First-principles data

cation–anion codoped Pca2₁ Hf0.5Zr0.5O2 (Al on 6.25% of cation sites, H on 3.12% of anion sites), zero pressure, single Hf15Zr15Al2O62H2 SQS realization, uniform (no nucleation or domain walls) switching through the tetragonal phase | DFT (LDA) (remark: the same calculation in r2SCAN+rVV10 missed its lab check; real films switch at far lower fields) | ideal coercive field from the steepest point of the switching energy profile, forward: 8.3 MV/cm | intrinsic coercive field from max. dE/dP along the path, backward switching: 7.4 MV/cm
ordered Hf0.5Zr0.5O2 (Pc, no. 7), oxygen-site vacancy adjacent to a lanthanum-on-zirconium substitution, O site, 1 Hf + 2 Zr neighbours at a mean 2.11 Å, net moment 1 μB at charge 0 and 0 μB at charge -1 | HISS (remark: such values missed their lab check) | Franck–Condon relaxation energy in charge state 0 after a vertical transition from charge state -1: 0.92 eV | Huang–Rhys factor in charge state 0, starting from the geometry of charge state -1: 22 | effective phonon energy ħΩ in charge state 0, along the 0/-1 configuration coordinate: 33 meV | Franck–Condon relaxation energy in charge state -1 after a vertical transition from charge state 0: 0.87 eV | Huang–Rhys factor in charge state -1, starting from the geometry of charge state 0: 22 | effective phonon energy ħΩ in charge state -1, along the 0/-1 configuration coordinate: 32 meV
isolated Pt adatom on Nb(100) | r²SCAN+rVV10 | energy change on swapping places with a surface atom: 0.763 eV
clean diamond(100) in the symmetric-dimer (2×1) structure, O atom (in C2H3O2; bonded to C, and to C of the surface; one of 2 alike) of reacted acetic acid (split into C2H3O2 (on C) and H (on C)), adsorbed at an areal density of 0.99/nm² | HSE06 ΔSCF on r²SCAN+rVV10 geometries (remark: not checked against measurements; other products may be lower) | O 1s core-level shift (CLS) from the line of O bound to C in gas-phase AcOH: -0.67 eV
clean GaAs(111)B-(2×2) surface, reaction H2S(g) → SH* + H* (dissociative adsorption) at two atoms of one trimer (bare As and bare As), surface supercell of 1.66 nm² | r²SCAN+rVV10 (remark: not checked against measurements) | E_ads before reaction (negative = bound): -0.23 eV
reaction Al(C2H5)3* → Al(C2H5)2* + C2H5* on Al/Cu-terminated θ-CuAl2(101) | harmonic transition-state theory on RPBE//rev-vdW-DF2 (remark: it probably has a faster way to split; no saddle, as the path falls straight to the products) | 200 °C forward rate constant, log10(k/s⁻¹): 11.3 | 300 °C forward rate constant, log10(k/s⁻¹): 11.4 | 400 °C forward rate constant, log10(k/s⁻¹): 11.5 | log10 of the reverse rate constant in s⁻¹ at 300 °C, per site at unit coverages: 6.0 | log10 of the reactive uptake coefficient per gas-surface collision at T = 300 °C: -7.7
F-terminated m-HfO2(-111) (18.3 F nm⁻²), surface F atom (bonded to 2 Hf; 0.3 Å below the adsorbate-free surface's top heavy atom; one of 3 alike) beside intact adsorbed Ta(NMe2)5, adsorbed at an areal density of 0.76/nm² | PBEsol ΔSCF on r²SCAN+rVV10 geometries (remark: its lab check passed, but had no case like this; the surface is metastable, as it has a lower form; a bond of the surface opens) | BE(F 1s) relative to E_vac of the surface prior to adsorption (single-line experimental calibration): 692.29 eV
low-cristobalite SiO2(101) carrying 4.9 single (Q³) SiOH groups per 100 Å², reaction O-H* + SiH2(NMe2)2 → O-SiH2(NMe2)* + HNMe2 (first ligand exchange), simulation cell of area 1.63 nm² | HSE06-D3(BJ)//r²SCAN+rVV10 (remark: not checked against measurements) | adsorption energy E_ads of the reactant (negative = exothermic): -0.95 eV | ΔE_rxn (separated reactants → separated products, best site found): -1.06 eV
luzonite Ga3AlAs4 (P-43m), interstitial Ru, an ordered alloy | hybrid DFT (HSE06) (remark: a lower state may be missing; this method missed its lab check) | highest thermodynamically stable charge state: 2 e | lower limit of the stable charge states: 0.00 e
a-InGaZnO4 with OH coverage of 6.9 nm⁻², surface Ga atom (bonded to 3 O, and to N of the adsorbate; 1.3 Å below the adsorbate-free surface's top heavy atom) beside the adsorbed product of the step O-Sn(iPr)(NMe2)2* + H2O → O-Sn(iPr)(NMe2)(OH)* + HNMe2 (earlier: Sn(iPr)(NMe2)3 binds at O-H and loses NMe2 as HNMe2), adsorbed at an areal density of 0.86/nm² | PBEsol ΔSCF on r²SCAN+rVV10 geometries (remark: its lab check passed, but had no case like this; one small patch, and a learned potential made the glass; the surface is metastable, as it has a lower form; the product may have lower forms) | Ga 2p3/2 core-level shift with respect to the substrate line: 0.42 eV
bixbyite yttrium(III) oxide, migration of the gold interstitial, path: the lowest for long-range travel, charge +1 | DFT (r2SCAN) (remark: not checked against measurements) | migration barrier at a hydrostatic volumetric strain of -1.5%: 0.662 eV | migration barrier at a hydrostatic volumetric strain of +1.5%: 0.699 eV | Em under [110] uniaxial stress at +1% strain (most favourable orientation): 0.691 eV
3C-SiC (F-43m), vanadium (V, which isn't a vacancy) on Si's site, net spin 0 μB at charge +1 and 1 μB at charge 0 | hybrid DFT (HSE06) (remark: such barriers missed their lab check, and real ones can be far lower) | classical electron trapping barrier from configuration-coordinate potential energy curves, defect charge +1 before capture: 0.35 eV | Eb (Marcus), electron capture, q = +1: 0.35 eV | classical hole capture barrier at charge 0 from the configuration coordinate diagram: 0.52 eV | Marcus activation energy for hole capture by the defect in charge state 0: 0.46 eV
CH3 on Ru(10-15) precovered with 1.8 ethylbenzene molecules per nm², 1.69 nm² cell, PhEt: ethylbenzene | rev-vdW-DF2 (remark: this method missed its lab check on clean surfaces) | E_ads (negative if bound): -2.45 eV
the reaction H2O* → OH* + H* on Al/Ru-terminated RuAl(110) | r²SCAN+rVV10//rev-vdW-DF2 (remark: not checked against measurements; the slab's lower magnetic state isn't used) | energy of reaction with all species adsorbed separately: -1.00 eV
amorphous InGaO_x (In/Ga = 1/2), O atom (bonded to 3 In and 1 Ga; 3.75 Å from the defect) at an O vacancy (charge +2; the missing O was bonded to 2 In and 1 Ga; nearest metals Ga at 2.0 Å, In at 2.1 Å, In at 2.5 Å, In at 3.0 Å and In at 3.2 Å) | DFT (r2SCAN) (remark: not checked against measurements; a learned potential made the glass; without the cell's charged background, about 0.2 eV higher per unit of positive charge; with the core hole its sign may differ) | initial-state chemical shift of the O 1s binding energy from its mean in the defect-free film: 0.43 eV | defect-induced initial-state shift in the O 1s binding energy of the same atom: 0.51 eV
isolated Ag(ads) at step B (triangular microfacet) of Hf(0001) | transition-state theory on r²SCAN+rVV10 with PBEsol's prefactor (remark: this method missed its lab check on barriers; the slab's magnetism may be an artefact) | hop frequency per pathway for crossing the descending step at 25 °C: 0.75 s⁻¹ | hop frequency per pathway for crossing the descending step at 100 °C: 220 s⁻¹ | hop frequency per pathway for crossing the descending step at 250 °C: 140000 s⁻¹ | hop frequency per pathway for crossing the descending step at 400 °C: 5.2e+06 s⁻¹
the aqueous oxidation of the Si-Si bond of SiF-Si at a corner of a ten-atom cage cut from silicon and capped with H, as on a (111) face (a cluster model of silicon) by ClO⁻, 3 further explicit waters, etchant at 1 mol/L, multistep oxidation | r²SCAN-D4/SMD//B3LYP-D4 (remark: this method missed its lab check) | G_rel of the reactant complex (RC) at 25 °C, with the infinitely separated reactants set to zero: 36.9 kJ/mol | ΔG of the adduct intermediate with respect to the separate reactants at 25 °C: 12.7 kJ/mol | Gibbs energy of the second transition state relative to the separated reactants (Si-O forms, Si-Si breaks and O-Cl breaks, 25 °C): 7.2 kJ/mol | Gibbs free energy of the product complex relative to the separated reactants at 25 °C: -435.7 kJ/mol
amorphous 1:1:4 indium-gallium-zinc oxide, O atom (neighbours Zn at 1.88 Å (which has 4 O), In at 2.06 Å (3 O), In at 2.14 Å (5 O); 2.91 Å from the defect) at an O vacancy with one H 3.6 Å away (charge 0; as H on metal; the missing O was bonded to 2 In and 2 Zn; the metals nearest to the vacant site are In at 1.9 Å, In at 2.2 Å, Zn at 2.3 Å, Zn at 2.5 Å and In at 3.5 Å) | HSE06 on r²SCAN geometries (remark: a learned potential made the glass; it may ionize in a larger cell; this form is never the stable one in HSE06) | s-orbital spin population in the atom's PAW sphere: 0.008 electrons | spin-up minus spin-down p occupancy of the atom's PAW sphere: 0.061 electrons
B_C + H near the 4H-SiC/SiO2 interface (polar faces), d = 6.4 Å into 4H-SiC, interface 1: SiO2/Si-face 4H-SiC(0001) | hybrid DFT (HSE06) (remark: one site in one model; this method missed its lab check) | isotropic HFCC (29Si) of the atom with the largest spin population, charge state -1: -86.5 MHz
amorphous-phase Ga2O3, Ga atom (bonded to 5 O; to 6 O without the defect; 3.90 Å from the defect) at an O vacancy (charge +2; the missing O was bonded to 3 Ga; nearest metals Ga at 1.9 Å, Ga at 2.1 Å, Ga at 2.4 Å, Ga at 3.5 Å and Ga at 3.5 Å) | DFT (r2SCAN) (remark: such values missed their lab check; a learned potential made the glass) | NQCC C_Q for Ga-71: 14.5 MHz | asymmetry ηQ of the quadrupole coupling tensor: 0.70
zinc-blende GeSi (F-43m), interstitial Cr, ordered model, charge +1, 5 unpaired electrons, no free-carrier scattering, 1e20 defects/cm³ | PBEsol (partly with r²SCAN force constants) + T-matrix and Boltzmann transport (remark: the same calculation in r2SCAN missed its lab check on dopants that give free carriers; leaves out scattering by the defect's spin or reorientation; the real, disordered material conducts heat much less well) | ⟨τph-def⁻¹⟩ at 0.5 THz: 0.013 ns⁻¹ | ⟨τph-def⁻¹⟩ at 1 THz: 0.28 ns⁻¹ | ⟨τph-def⁻¹⟩ at 1.5 THz: 2.7 ns⁻¹ | ⟨τph-def⁻¹⟩ at 2 THz: 46 ns⁻¹ | ⟨τph-def⁻¹⟩ at 3 THz: 43 ns⁻¹ | ⟨τph-def⁻¹⟩ at 4 THz: 54 ns⁻¹
clean (111) surface of bixbyite Sc2O3, ligand transfer O* + SO2Cl2 → O-SO2Cl* + Cl*, which hands Cl to a top Sc atom (originally bonded to 5 O), cell area 1.67 nm² | r²SCAN+rVV10 (remark: the ligand ends on another atom) | zero-point vibrational energy correction to the reaction energy, separated reactants to product: 0.05 eV
Y-substituted AlN in the layered hexagonal phase, kept flat, with Y at 8.33% cation-site occupancy, in-plane lattice fixed to that of wurtzite (0001) at -2% biaxial strain, one Al44Y4N48 special quasirandom structure | HSE06 on r²SCAN+rVV10 geometries (remark: not checked against measurements) | total energy difference with respect to the wurtzite-phase film: 558.3 meV per formula unit
amorphous In-Zn oxide (In:Zn = 1:2), Zn atom (bonded to 4 O; 2.51 Å from the defect) at interstitial H (charge -1; as a hydroxyl; nearest metals Zn at 2.3 Å, In at 2.4 Å, Zn at 2.5 Å, Zn at 2.6 Å and In at 3.1 Å) | LAK on r²SCAN geometries (remark: such values missed their lab check; a learned potential made the glass; it may ionize in a larger cell; metals trap two of the electrons, and in HSE06 such forms are almost never as stable as charge +1; includes a lasting rearrangement of the glass) | C_Q (e²qQ/h) of ⁶⁷Zn: 14.4 MHz